Calculated properties

CdGa4Sb4Se (R3m, rhombohedral) was studied in r2SCAN+rVV10, where its phonon contribution to the Helmholtz free energy (T = 200 K) equals -4 meV per atom.

Within r2SCAN meta-GGA, GdRhPt (Imma, orthorhombic) is found to have a principal component of the electric field gradient at the gadolinium site of -0.18 ×10²¹ V/m², a Gd-site field-gradient asymmetry parameter of 0.98, a Gd NQCC (absolute value) of 5.62 MHz and a highest Gd NQR frequency of 3.22 MHz.